an optimally tuned hybrid with spin-orbit coupling gives Li4CuGa2AsS8 (space group P-42m) a computed energy band gap of 2.44 eV. HSE06 gives celestine (O4SSr) (space group Pnma) a computed energy band gap of 8.09 eV. HSE06 predicts that rhombohedral O2SrTl2 (space group R-3m) has a volume per atom of 21.7 Å³ per atom. r2SCAN gives LiCaYMoO6 (space group Pc) a volume per atom of 11.5 Å³ per atom. r2SCAN predicts that tetragonal BMg3N3 (space group P4/mmm) has an E_f of -0.99 eV/atom. r2SCAN+rVV10 predicts that rhombohedral InO2Tl (space group R32) has a net magnetization of 0.00 Bohr magnetons per atom. r2SCAN gives rhombohedral B2CaO6Th (space group R-3) a net magnetization of 0.00 Bohr magnetons per atom. r2SCAN gives a dilute Sc solute in cubic Al7Cu24Sc (space group Fm-3m) a dopant solution energy of -0.07 eV, a dopant ΔH_sol at saturation of 1.01 eV and a ΔV per solute atom of 7.1 Å³. r2SCAN+D4 predicts that tetragonal Hf3SSb (space group P4/nmm) has a net magnetization of 0.00 Bohr magnetons per atom. r2SCAN gives hexagonal NdPbPt (space group P-62m) (remark: 4f levels left out) a computed energy band gap of 0.00 eV. In the lab, Ge3N4 (γ, spinel, Fd-3m) shows a shear modulus of 141 GPa (nanoindentation). r2SCAN+rVV10 gives alpha-Ge3N4 a shear modulus G of 98 GPa and an elastic modulus of 251 GPa. rev-vdW-DF2 gives cubic PbS2 (space group Pa-3) a density of 5.44 g/cm³ and a ΔE vs. competing phases of 60 meV per atom. RPBE gives a (210)-oriented surface of tetragonal PdSe (space group P4_2/m) a RPBE-calculated carbon adsorption energy ΔE_C* of 3.46 eV. r2SCAN predicts that a (11-20)-oriented surface of rhombohedral CoCrO3 (space group R3c) has a specific surface energy of 1.91 J m-2. r2SCAN predicts that tetragonal NbSTa (space group P4/nmm) has an E_f of -0.69 eV/atom. HSE06 predicts that kusachiite (Bi2CuO4) has a computed smallest valence-to-conduction band separation at the same k-point of 3.26 eV. Experimentally, In2Se3 (P63/mmc) has a density of 5.67 g/cm³. Experimentally, In2Se3 (phase not stated) has a cohesive energy of 3.05 eV per atom (heats of formation). r2SCAN+rVV10 gives monoclinic In2Se3 (space group C2) a density of 5.96 g/cm³ and a cohesive energy of 3.35 eV/atom. HSE06 gives orthorhombic Ca4Ni3O10 (space group Pbca) a computed energy band gap of 2.45 eV. r2SCAN+rVV10 predicts that rhombohedral ordered K0.5Li0.5YGeS3 (space group R-3) has a volume per atom of 24.2 Å³ per atom. r2SCAN gives the (01-12) surface of Ag4ScSn3Te8 (space group R-3m) a specific surface energy of 0.31 J m-2. r2SCAN predicts that trigonal AuGe2Ni6 (space group P-3m1) has an E_f of -0.15 eV/atom. r2SCAN gives orthorhombic Co2MnPt3 (space group Cmmm) a net magnetization of 0.00 Bohr magnetons per atom. r2SCAN predicts that Mg2RuBr6 (space group P-31m) has a net magnetization of 0.00 Bohr magnetons per atom. r2SCAN gives orthorhombic HfO7Ta2 (space group Pnma) a B0 of 162 GPa.